Simulation summary

cubic Ca3 Sn1 Te4 (space group Pm-3m)
functional: GGA-PBEsol
v_t (polycrystal): 2.203 km s⁻¹
Θ_D (elastic): 230.8 K

cubic Au4 Cs1 Rb3 (space group Im-3m)
functional: LDA
v_t (polycrystal): 1.083 km s⁻¹
Θ_D (elastic): 115.1 K

W2Ta2SeSTe6 (space group Pm)
functional: MACE-MPA-0 (machine-learned potential)
v_t (polycrystal): 1.324 km s⁻¹
Θ_D (elastic): 146.3 K

In3GaAl4P6As2 (space group Cm)
functional: GFN1-xTB (tight binding)
v_t (polycrystal): 2.670 km s⁻¹
Θ_D (elastic): 312.4 K